Computed values

GGA-PBEsol predicts that Si4AsN3O2 (P1) (remark: doubtful: the cell and its end members may not have kept one structure) has an energy of mixing from Si2N2O and Si2As2O in the Cmc21 structure of 170.6 meV/atom.